## HfCo (Cmcm)
r2SCAN meta-GGA results
mean Bader charge (Hf): 1.39 e
mean Bader charge (Co): -1.39 e

## YRuZn (Imma, #74)
r2SCAN meta-GGA results
mean Bader charge (Y): 1.53 e
mean Bader charge (Ru): -1.16 e
mean Bader charge (Zn): -0.37 e

## Ca2NpIr3 (R-3m, #166)
r2SCAN meta-GGA results
mean Bader charge (Ca): 1.34 e
mean Bader charge (Np): 0.91 e
mean Bader charge (Ir): -1.20 e

## C11H10CdN2O5 (P-1, #2)
r2SCAN+rVV10 results
mean Bader charge (N): -1.34 e
mean Bader charge (H): 0.25 e
mean Bader charge (Cd): 1.37 e
mean Bader charge (C): 0.47 e
mean Bader charge (O): -1.26 e